Calculated properties

- YbHgSn [P6$_3$mc, hexagonal], +2% (0001) biaxial strain, out-of-plane dimension fixed: DFT-HSE06 elastic strain energy 8.713 meV atom⁻¹, direction-averaged in-plane stress σ$_{ip}$ (positive for tension) 2.454 GPa
- Rb2Ag2SeTe [P-6m2], -3% biaxial strain in the (10-10) plane, other dimensions held: DFT (LDA) elastic strain energy 13.37 meV atom⁻¹, direction-averaged in-plane stress σ$_{ip}$ (positive for tension) -2.632 GPa
- Cu$_2$SiO$_3$ [Cmc2$_1$, orthorhombic]: CAM-B3LYP theoretical E$_g$^dir 6.057 eV
- VRuNiAu [Pmmm, orthorhombic], keeping the VRuPtAu lattice: DFT-PBEsol lowest q = 0 optical phonon frequency ν$_{opt}$ (minus sign if imaginary) -111.6 cm^-1
- MgHgZn$_2$S$_4$ [P3m1, trigonal]: PET-OMat-S (machine-learned potential) lowest q = 0 optical phonon frequency ν$_{opt}$ (minus sign if imaginary) 30.38 cm^-1, lattice thermal conductivity (κ$_{xx}$ + κ$_{yy}$ + κ$_{zz}$)/3 at 300 K 3.411 W/m-K, lattice thermal conductivity κ$_⊥$ (normal to c) at 300 K 4.390 W/m-K, c-axis lattice thermal conductivity at 300 K 1.453 W/m-K, Tr(κ$_L$)/3 at 300 K with zero isotopic mass variance 3.485 W/m-K
- In$_3$Al$_3$Sb$_2$As$_4$ [P3m1, trigonal]: DFT-r2SCAN theoretical E$_g$^dir 0.541 eV
- In$_2$AlGaAs$_2$Sb$_2$ [Pm, monoclinic], keeping the In$_2$AlGaP$_2$Sb$_2$ lattice: PET-OMat-S (machine-learned potential) (remark: without LO-TO splitting) highest-frequency Γ mode without LO–TO splitting 337 cm^-1
- rock-salt InSe [Fm-3m], +0.75% biaxial strain in the (001) plane: PBEsol+SOC (remark: doubtful: the k-mesh, or the interpolation on it, may be too coarse) elastic strain energy 0.978 meV atom⁻¹, direction-averaged in-plane stress σ$_{ip}$ (positive for tension) 0.719 GPa
- Zr2InMg [P4/mmm]: SG4 (remark: without LO-TO splitting) highest-frequency Γ mode without LO–TO splitting 245 cm^-1
- Ir$_2$Rh$_2$Cu [Cm, monoclinic]: HISS D(E) averaged from about 0.2 eV below to about 0.2 eV above E$_F$ 0.711 states/eV per atom
- Hf$_2$PdSi$_2$ [Immm, orthorhombic], under 4.5 GPa: DFT-r2SCAN lowest q = 0 optical phonon frequency ν$_{opt}$ (minus sign if imaginary) 123.3 cm^-1
- InAl$_5$N$_6$ [P3m1, trigonal]: DFT-r2SCAN lowest q = 0 optical phonon frequency ν$_{opt}$ (minus sign if imaginary) 78.91 cm^-1, lattice thermal conductivity (κ$_{xx}$ + κ$_{yy}$ + κ$_{zz}$)/3 at 300 K 106.1 W/m-K, lattice thermal conductivity κ$_⊥$ (normal to c) at 300 K 142.5 W/m-K, Tr(κ$_L$)/3 at 300 K with zero isotopic mass variance 106.5 W/m-K
- Ir$_8$CoRu [P4/m, tetragonal]: DFT-PBEsol compression modulus 373 GPa
- NbAu$_2$ [P6/mmm, hexagonal]: DFT-PBEsol (remark: without LO-TO splitting) highest-frequency Γ mode without LO–TO splitting 177 cm^-1
- Li$_2$CdTiO$_4$ [I-4, tetragonal]: r2SCAN+D3(BJ) orientationally averaged electronic relative permittivity ε$_r$,∞ 3.549, directionally averaged long-wavelength refractive index 1.884, birefringence Δn (n$_e$ − n$_o$) 0.068
- SrSnS$_3$ [Pnma, orthorhombic]: DFT-r2SCAN (remark: without LO-TO splitting) highest-frequency Γ mode without LO–TO splitting 329 cm^-1